Calculated properties

According to DD-PBE0 + transition-state theory with r²SCAN prefactors, oxygen vacancy in amorphous indium–zinc oxide (In:Zn atomic ratio 1:3) (S1 (153-atom structural model)) (remark: a learned potential made the glass; not checked against measurements) has a lg(D / cm² s⁻¹) at 100 °C, Fermi level at E_C, with trapping at charge 0 of -15.1, a lg(D / cm² s⁻¹) at 200 °C, Fermi level at E_C, with trapping at charge 0 of -11.8, a lg(D / cm² s⁻¹) at 300 °C, Fermi level at E_C, with trapping at charge 0 of -9.8 and a lg(D / cm² s⁻¹) at 400 °C, Fermi level at E_C, with trapping at charge 0 of -8.5.
According to r²SCAN + transition-state theory, oxygen vacancy in amorphous indium–gallium oxide (In:Ga atomic ratio 3:1) (S3 (180-atom structural model)) (remark: a learned potential made the glass; not checked against measurements) has a log₁₀(D / cm² s⁻¹) in charge state +2 at 100 °C of -18.7, a log₁₀(D / cm² s⁻¹) in charge state +2 at 200 °C of -14.9, a log₁₀(D / cm² s⁻¹) in charge state +2 at 300 °C of -12.5 and a log₁₀(D / cm² s⁻¹) in charge state +2 at 400 °C of -10.8.
According to DD-PBE0 + transition-state theory with r²SCAN prefactors, oxygen vacancy in amorphous indium–gallium oxide (In:Ga atomic ratio 1:2) (S7 (180-atom structural model)) (remark: a learned potential made the glass; not checked against measurements) has a log₁₀(D / cm² s⁻¹) in charge state +2 at 100 °C of -29.0, a log₁₀(D / cm² s⁻¹) in charge state +2 at 200 °C of -22.9, a log₁₀(D / cm² s⁻¹) in charge state +2 at 300 °C of -19.1 and a log₁₀(D / cm² s⁻¹) in charge state +2 at 400 °C of -16.4.
At the HSE06 + transition-state theory with r²SCAN prefactors level, an O vacancy in amorphous Ga-Zn oxide (Ga:Zn = 2:1) (168-atom sample no. 3) (remark: a learned potential made the glass; not checked against measurements) shows a log₁₀(D / cm² s⁻¹) in charge state +2 at 100 °C of -25.1, a log₁₀(D / cm² s⁻¹) in charge state +2 at 200 °C of -19.8, a log₁₀(D / cm² s⁻¹) in charge state +2 at 300 °C of -16.4 and a log₁₀(D / cm² s⁻¹) in charge state +2 at 400 °C of -14.0.
At the DD-PBE0 + transition-state theory with r²SCAN prefactors level, oxygen vacancy in amorphous gallium–zinc oxide (Ga:Zn atomic ratio 1:1) (S2 (162-atom structural model)) (remark: a learned potential made the glass; not checked against measurements; corrected for the glass's own relaxation) shows a log₁₀(D / cm² s⁻¹) in charge state +2 at 100 °C of -26.9, a log₁₀(D / cm² s⁻¹) in charge state +2 at 200 °C of -21.6, a log₁₀(D / cm² s⁻¹) in charge state +2 at 300 °C of -18.2 and a log₁₀(D / cm² s⁻¹) in charge state +2 at 400 °C of -15.8.
According to HSE06 + transition-state theory with r²SCAN prefactors, hydrogen interstitial in low-density a-InGaZnO4 with a density of 5.24 g cm⁻³ (S7 (168-atom structural model)) (remark: a learned potential made the glass; the activation energy is too high, to judge by measurements) has a lg(D / cm² s⁻¹) at 100 °C, Fermi level at E_C, with trapping at charge -1 of -17.0, a lg(D / cm² s⁻¹) at 200 °C, Fermi level at E_C, with trapping at charge -1 of -13.8, a lg(D / cm² s⁻¹) at 300 °C, Fermi level at E_C, with trapping at charge -1 of -11.8 and a lg(D / cm² s⁻¹) at 400 °C, Fermi level at E_C, with trapping at charge -1 of -10.3.
According to HSE06 + transition-state theory with r²SCAN prefactors, an O vacancy in amorphous In-Ga-Zn oxide (In:Ga:Zn = 4:1:1) (174-atom sample no. 2) (remark: a learned potential made the glass; not checked against measurements; the highest saddle's energy is only estimated; corrected for the glass's own relaxation) has a log₁₀(D / cm² s⁻¹) in charge state +2 at 100 °C of -21.6, a log₁₀(D / cm² s⁻¹) in charge state +2 at 200 °C of -17.3, a log₁₀(D / cm² s⁻¹) in charge state +2 at 300 °C of -14.6 and a log₁₀(D / cm² s⁻¹) in charge state +2 at 400 °C of -12.7.
According to r²SCAN + transition-state theory, hydrogen interstitial (H_i) in amorphous In-Ga oxide with In:Ga = 1:1 (S4 (180-atom structural model)) (remark: a learned potential made the glass; the activation energy is too high, to judge by measurements) has a log₁₀(D / cm² s⁻¹) in charge state +1 at 100 °C of -18.0, a log₁₀(D / cm² s⁻¹) in charge state +1 at 200 °C of -14.5, a log₁₀(D / cm² s⁻¹) in charge state +1 at 300 °C of -12.2 and a log₁₀(D / cm² s⁻¹) in charge state +1 at 400 °C of -10.7.
At the HSE06 (relaxed in HSE06) + transition-state theory with r²SCAN prefactors level, an O vacancy in amorphous In-Ga-Zn oxide (In:Ga:Zn = 2:3:1) (174-atom sample no. 6) (remark: a learned potential made the glass; not checked against measurements; a lower path may be missing) shows a lg(D / cm² s⁻¹) at 100 °C, Fermi level at E_C, with trapping at charge 0 of -24.8, a lg(D / cm² s⁻¹) at 200 °C, Fermi level at E_C, with trapping at charge 0 of -19.9, a lg(D / cm² s⁻¹) at 300 °C, Fermi level at E_C, with trapping at charge 0 of -16.7 and a lg(D / cm² s⁻¹) at 400 °C, Fermi level at E_C, with trapping at charge 0 of -14.4.
According to HISS + transition-state theory with r²SCAN prefactors, oxygen vacancy in amorphous gallium–zinc oxide (Ga:Zn atomic ratio 1:2) (S2 (156-atom structural model)) (remark: a learned potential made the glass; not checked against measurements; corrected for the glass's own relaxation) has a lg(D / cm² s⁻¹) at 100 °C, Fermi level at E_C, with trapping at charge 0 of -28.8, a lg(D / cm² s⁻¹) at 200 °C, Fermi level at E_C, with trapping at charge 0 of -23.3, a lg(D / cm² s⁻¹) at 300 °C, Fermi level at E_C, with trapping at charge 0 of -19.7 and a lg(D / cm² s⁻¹) at 400 °C, Fermi level at E_C, with trapping at charge 0 of -17.2.
According to HISS + transition-state theory with r²SCAN prefactors, vacant O site in amorphous Ga2O3 (S4 (180-atom structural model)) (remark: a learned potential made the glass; not checked against measurements; corrected for the glass's own relaxation; a lower path may be missing) has a log₁₀(D / cm² s⁻¹) in charge state +2 at 100 °C of -25.5, a log₁₀(D / cm² s⁻¹) in charge state +2 at 200 °C of -20.2, a log₁₀(D / cm² s⁻¹) in charge state +2 at 300 °C of -16.8 and a log₁₀(D / cm² s⁻¹) in charge state +2 at 400 °C of -14.4.
According to HISS + transition-state theory with r²SCAN prefactors, interstitial H in amorphous In-Ga-Zn oxide (In:Ga:Zn = 3:1:1) (168-atom sample no. 6) (remark: a learned potential made the glass; the activation energy is too high, to judge by measurements) has a log₁₀(D / cm² s⁻¹) in charge state +1 at 100 °C of -20.5, a log₁₀(D / cm² s⁻¹) in charge state +1 at 200 °C of -16.6, a log₁₀(D / cm² s⁻¹) in charge state +1 at 300 °C of -14.0 and a log₁₀(D / cm² s⁻¹) in charge state +1 at 400 °C of -12.2.
According to HISS + transition-state theory with r²SCAN prefactors, V_O defect in amorphous In-Ga-Zn oxide, In/Ga/Zn = 1/1/2 (S5 (162-atom structural model)) (remark: a learned potential made the glass; not checked against measurements) has a log₁₀(D / cm² s⁻¹) in charge state +2 at 100 °C of -19.9, a log₁₀(D / cm² s⁻¹) in charge state +2 at 200 °C of -15.9, a log₁₀(D / cm² s⁻¹) in charge state +2 at 300 °C of -13.3 and a log₁₀(D / cm² s⁻¹) in charge state +2 at 400 °C of -11.6.
According to HSE06 (relaxed in HSE06) + transition-state theory with r²SCAN prefactors, V_O defect in amorphous In-Ga-Zn oxide, In/Ga/Zn = 2/1/1 (S3 (171-atom structural model)) (remark: a learned potential made the glass; not checked against measurements; the highest saddle's energy is only estimated) has a lg(D / cm² s⁻¹) at 100 °C, Fermi level at E_C, with trapping at charge 0 of -17.7, a lg(D / cm² s⁻¹) at 200 °C, Fermi level at E_C, with trapping at charge 0 of -14.0, a lg(D / cm² s⁻¹) at 300 °C, Fermi level at E_C, with trapping at charge 0 of -11.6 and a lg(D / cm² s⁻¹) at 400 °C, Fermi level at E_C, with trapping at charge 0 of -9.9.
At the HSE06 (relaxed in HSE06) + transition-state theory with r²SCAN prefactors level, an O vacancy in amorphous Ga-Zn oxide (Ga:Zn = 1:5) (150-atom sample no. 6) (remark: a learned potential made the glass; not checked against measurements; corrected for the glass's own relaxation) shows a log₁₀(D / cm² s⁻¹) in charge state +2 at 100 °C of -18.6, a log₁₀(D / cm² s⁻¹) in charge state +2 at 200 °C of -15.0, a log₁₀(D / cm² s⁻¹) in charge state +2 at 300 °C of -12.6 and a log₁₀(D / cm² s⁻¹) in charge state +2 at 400 °C of -11.0.
According to r²SCAN + transition-state theory, oxygen vacancy in amorphous indium–gallium oxide (In:Ga atomic ratio 2:1) (S5 (180-atom structural model)) (remark: a learned potential made the glass; not checked against measurements; corrected for the glass's own relaxation) has a log₁₀(D / cm² s⁻¹) in charge state +2 at 100 °C of -18.2, a log₁₀(D / cm² s⁻¹) in charge state +2 at 200 °C of -14.7, a log₁₀(D / cm² s⁻¹) in charge state +2 at 300 °C of -12.4 and a log₁₀(D / cm² s⁻¹) in charge state +2 at 400 °C of -10.8.
According to r²SCAN + transition-state theory, hydrogen interstitial (H_i) in amorphous In-Zn oxide with In:Zn = 1:1 (S6 (162-atom structural model)) (remark: a learned potential made the glass; the activation energy is too high, to judge by measurements) has a log₁₀(D / cm² s⁻¹) in charge state +1 at 100 °C of -16.4, a log₁₀(D / cm² s⁻¹) in charge state +1 at 200 °C of -13.5, a log₁₀(D / cm² s⁻¹) in charge state +1 at 300 °C of -11.6 and a log₁₀(D / cm² s⁻¹) in charge state +1 at 400 °C of -10.3.
According to DD-PBE0 + transition-state theory with r²SCAN prefactors, hydrogen interstitial (H_i) in amorphous In-Zn oxide with In:Zn = 5:1 (S6 (174-atom structural model)) (remark: a learned potential made the glass; the activation energy is too high, to judge by measurements) has a log₁₀(D / cm² s⁻¹) in charge state +1 at 100 °C of -18.3, a log₁₀(D / cm² s⁻¹) in charge state +1 at 200 °C of -14.7, a log₁₀(D / cm² s⁻¹) in charge state +1 at 300 °C of -12.3 and a log₁₀(D / cm² s⁻¹) in charge state +1 at 400 °C of -10.6.
At the DD-PBE0 + transition-state theory with r²SCAN prefactors level, hydrogen interstitial defect in amorphous In-Ga-Zn oxide of metal composition In:Ga:Zn = 1:4:1 (S7 (174-atom structural model)) (remark: a learned potential made the glass; the activation energy is too high, to judge by measurements) shows a lg(D / cm² s⁻¹) at 100 °C, Fermi level at E_C, with trapping at charge -1 of -22.7, a lg(D / cm² s⁻¹) at 200 °C, Fermi level at E_C, with trapping at charge -1 of -18.2, a lg(D / cm² s⁻¹) at 300 °C, Fermi level at E_C, with trapping at charge -1 of -15.3 and a lg(D / cm² s⁻¹) at 400 °C, Fermi level at E_C, with trapping at charge -1 of -13.3.
At the DD-PBE0 + transition-state theory with r²SCAN prefactors level, hydrogen interstitial defect in amorphous In-Ga-Zn oxide of metal composition In:Ga:Zn = 1:3:2 (S1 (168-atom structural model)) (remark: a learned potential made the glass; the activation energy is too high, to judge by measurements) shows a lg(D / cm² s⁻¹) at 100 °C, Fermi level at E_C, with trapping at charge -1 of -22.3, a lg(D / cm² s⁻¹) at 200 °C, Fermi level at E_C, with trapping at charge -1 of -17.9, a lg(D / cm² s⁻¹) at 300 °C, Fermi level at E_C, with trapping at charge -1 of -14.9 and a lg(D / cm² s⁻¹) at 400 °C, Fermi level at E_C, with trapping at charge -1 of -12.9.
According to r²SCAN + transition-state theory, interstitial H in amorphous In-Ga-Zn oxide (In:Ga:Zn = 10:1:1) (177-atom sample no. 5) (remark: a learned potential made the glass; the activation energy is too high, to judge by measurements) has a log₁₀(D / cm² s⁻¹) in charge state +1 at 100 °C of -17.6, a log₁₀(D / cm² s⁻¹) in charge state +1 at 200 °C of -14.2, a log₁₀(D / cm² s⁻¹) in charge state +1 at 300 °C of -11.9 and a log₁₀(D / cm² s⁻¹) in charge state +1 at 400 °C of -10.4.
According to r²SCAN + transition-state theory, an O vacancy in amorphous In-Zn oxide (In:Zn = 1:5) (150-atom sample no. 3) (remark: a learned potential made the glass; not checked against measurements; corrected for the glass's own relaxation; a lower path may be missing) has a log₁₀(D / cm² s⁻¹) in charge state +2 at 100 °C of -16.2, a log₁₀(D / cm² s⁻¹) in charge state +2 at 200 °C of -13.1, a log₁₀(D / cm² s⁻¹) in charge state +2 at 300 °C of -11.1 and a log₁₀(D / cm² s⁻¹) in charge state +2 at 400 °C of -9.7.
At the DD-PBE0 + transition-state theory with r²SCAN prefactors level, interstitial H in amorphous In-Ga oxide (In:Ga = 1:5) (180-atom sample no. 4) (remark: a learned potential made the glass; the activation energy is too high, to judge by measurements) shows a log₁₀(D / cm² s⁻¹) in charge state +1 at 100 °C of -19.7, a log₁₀(D / cm² s⁻¹) in charge state +1 at 200 °C of -15.7, a log₁₀(D / cm² s⁻¹) in charge state +1 at 300 °C of -13.1 and a log₁₀(D / cm² s⁻¹) in charge state +1 at 400 °C of -11.3.
At the HISS + transition-state theory with r²SCAN prefactors level, V_O defect in amorphous In-Ga-Zn oxide, In/Ga/Zn = 2/1/3 (S1 (162-atom structural model)) (remark: a learned potential made the glass; not checked against measurements; corrected for the glass's own relaxation) shows a log₁₀(D / cm² s⁻¹) in charge state +2 at 100 °C of -25.9, a log₁₀(D / cm² s⁻¹) in charge state +2 at 200 °C of -20.7, a log₁₀(D / cm² s⁻¹) in charge state +2 at 300 °C of -17.3 and a log₁₀(D / cm² s⁻¹) in charge state +2 at 400 °C of -15.0.
According to HSE06 + transition-state theory with r²SCAN prefactors, hydrogen interstitial defect in amorphous In-Ga-Zn oxide of metal composition In:Ga:Zn = 1:3:6 (S7 (154-atom structural model)) (remark: a learned potential made the glass; the activation energy is too high, to judge by measurements) has a log₁₀(D / cm² s⁻¹) in charge state +1 at 100 °C of -16.7, a log₁₀(D / cm² s⁻¹) in charge state +1 at 200 °C of -13.4, a log₁₀(D / cm² s⁻¹) in charge state +1 at 300 °C of -11.3 and a log₁₀(D / cm² s⁻¹) in charge state +1 at 400 °C of -9.8.
At the DD-PBE0 + transition-state theory with r²SCAN prefactors level, oxygen vacancy in amorphous indium–zinc oxide (In:Zn atomic ratio 1:2) (S5 (156-atom structural model)) (remark: a learned potential made the glass; not checked against measurements; the highest saddle's energy is only estimated) shows a lg(D / cm² s⁻¹) at 100 °C, Fermi level at E_C, with trapping at charge 0 of -18.1, a lg(D / cm² s⁻¹) at 200 °C, Fermi level at E_C, with trapping at charge 0 of -14.4, a lg(D / cm² s⁻¹) at 300 °C, Fermi level at E_C, with trapping at charge 0 of -12.0 and a lg(D / cm² s⁻¹) at 400 °C, Fermi level at E_C, with trapping at charge 0 of -10.3.
According to HISS + transition-state theory with r²SCAN prefactors, V_O defect in amorphous In-Ga-Zn oxide, In/Ga/Zn = 3/2/1 (S7 (174-atom structural model)) (remark: a learned potential made the glass; not checked against measurements) has a log₁₀(D / cm² s⁻¹) in charge state +2 at 100 °C of -19.2, a log₁₀(D / cm² s⁻¹) in charge state +2 at 200 °C of -15.4, a log₁₀(D / cm² s⁻¹) in charge state +2 at 300 °C of -13.0 and a log₁₀(D / cm² s⁻¹) in charge state +2 at 400 °C of -11.4.
According to r²SCAN + transition-state theory, interstitial H in amorphous Ga-Zn oxide (Ga:Zn = 5:1) (mean over samples) (remark: a learned potential made the glass; the activation energy is too high, to judge by measurements) has a log₁₀(D / cm² s⁻¹) in charge state +1 at 100 °C of -18.6, a log₁₀(D / cm² s⁻¹) in charge state +1 at 200 °C of -15.0, a log₁₀(D / cm² s⁻¹) in charge state +1 at 300 °C of -12.6 and a log₁₀(D / cm² s⁻¹) in charge state +1 at 400 °C of -10.9.
According to HSE06 + transition-state theory with r²SCAN prefactors, V_O defect in amorphous In-Ga-Zn oxide, In/Ga/Zn = 4/2/3 (S6 (168-atom structural model)) (remark: a learned potential made the glass; not checked against measurements; corrected for the glass's own relaxation) has a log₁₀(D / cm² s⁻¹) in charge state +2 at 100 °C of -17.6, a log₁₀(D / cm² s⁻¹) in charge state +2 at 200 °C of -13.9, a log₁₀(D / cm² s⁻¹) in charge state +2 at 300 °C of -11.7 and a log₁₀(D / cm² s⁻¹) in charge state +2 at 400 °C of -10.2.
According to HSE06 + transition-state theory with r²SCAN prefactors, an O vacancy in amorphous In-Ga-Zn oxide (In:Ga:Zn = 5:1:3) (mean over samples) (remark: a learned potential made the glass; not checked against measurements) has a lg(D / cm² s⁻¹) at 100 °C, Fermi level at E_C, with trapping at charge 0 of -20.2, a lg(D / cm² s⁻¹) at 200 °C, Fermi level at E_C, with trapping at charge 0 of -16.2, a lg(D / cm² s⁻¹) at 300 °C, Fermi level at E_C, with trapping at charge 0 of -13.6 and a lg(D / cm² s⁻¹) at 400 °C, Fermi level at E_C, with trapping at charge 0 of -11.8.
According to HSE06 + transition-state theory with r²SCAN prefactors, V_O defect in amorphous In-Ga-Zn oxide, In/Ga/Zn = 3/1/2 (S4 (168-atom structural model)) (remark: a learned potential made the glass; not checked against measurements; corrected for the glass's own relaxation) has a lg(D / cm² s⁻¹) at 100 °C, Fermi level at E_C, with trapping at charge 0 of -24.3, a lg(D / cm² s⁻¹) at 200 °C, Fermi level at E_C, with trapping at charge 0 of -19.3, a lg(D / cm² s⁻¹) at 300 °C, Fermi level at E_C, with trapping at charge 0 of -16.0 and a lg(D / cm² s⁻¹) at 400 °C, Fermi level at E_C, with trapping at charge 0 of -13.7.
At the DD-PBE0 + transition-state theory with r²SCAN prefactors level, V_O defect in amorphous In-Ga-Zn oxide, In/Ga/Zn = 2/1/2 (S2 (161-atom structural model)) (remark: a learned potential made the glass; not checked against measurements) shows a lg(D / cm² s⁻¹) at 100 °C, Fermi level at E_C, with trapping at charge 0 of -25.3, a lg(D / cm² s⁻¹) at 200 °C, Fermi level at E_C, with trapping at charge 0 of -20.1, a lg(D / cm² s⁻¹) at 300 °C, Fermi level at E_C, with trapping at charge 0 of -16.7 and a lg(D / cm² s⁻¹) at 400 °C, Fermi level at E_C, with trapping at charge 0 of -14.3.